First-principles data

According to r2SCAN+rVV10, CO2 on hydroxylated β-Ga2O3(010) with 5.8 μ1-OH and 5.8 bridging OH per nm² (coverage 0.73 per nm², intact) (remark: not checked against measurements) has an adsorption energy (negative if bound) of -0.42 eV.
At the optB88-vdW//rev-vdW-DF2 level, adsorbed CH3CHNCH3 on the Al/Cu-terminated (001) facet of the η2 phase of CuAl (lattice parameters a > c > b) (remark: the same calculation in rev-vdW-DF2 missed its lab check) shows an adsorption energy (negative if bound) of -1.96 eV and a formation energy (against CH4(g), NH3(g) and H2(g)) of 1.45 eV.
According to rev-vdW-DF2, WOF4 adsorbed on Si-terminated tetragonal WSi2(112) precovered with 6.4 Cl per nm² (1.24 nm² cell) (remark: this method missed its lab check on clean surfaces; the surface itself rearranges; the layer has a lower arrangement that the search missed; may include a further rebuilding of the surface) has an adsorption energy (negative if bound) of -0.48 eV.
According to optB88-vdW//rev-vdW-DF2, SiH2I2 on Ni/Si-terminated NiSi(111) in the presence of preadsorbed chlorine (6.9 × 10¹⁴ atoms/cm²) (1.16 nm² cell) (remark: the same calculation in rev-vdW-DF2 missed its lab check on clean surfaces; it may split as it lands) has an adsorption energy (negative if bound) of -0.62 eV.
According to RPBE//rev-vdW-DF2, SiF4 on the Si-terminated IrSi(011) surface (axes b < a < c) with a precoverage of 5.1 Cl per nm² (1.57 nm² cell) (remark: the same calculation in rev-vdW-DF2 missed its lab check on clean surfaces) has an adsorption energy (negative if bound) of 0.28 eV and a change in adsorption energy from the clean surface (positive if weaker) of 0.18 eV.
According to rev-vdW-DF2, MoOCl3 adsorbed on Mo(110) precovered with 14.3 Al per nm² (1.12 nm² cell) (remark: this method missed its lab check on clean surfaces; it may split as it lands) has an adsorption energy (negative if bound) of -3.48 eV.
According to HSE06-D3//r2SCAN+rVV10, TaCl5 adsorbed on the clean β-Si3N4(0001) surface (coverage 0.67 per nm², intact) (remark: not checked against measurements; partly dissociated, with a bond stretched by over 18%; the surface is metastable, as it has a lower form) has an adsorption energy (negative if bound) of -5.00 eV.
At the RPBE//rev-vdW-DF2 level, Rh(hfac)(CO)2 adsorbed on Rh(111) precovered with 4.5 C2H5 per nm² (1.57 nm² cell, hfac: hexafluoroacetylacetonate) (remark: the same calculation in rev-vdW-DF2 missed its lab check on clean surfaces) shows an adsorption energy (negative if bound) of 0.84 eV and a change in adsorption energy from the clean surface (positive if weaker) of 1.24 eV.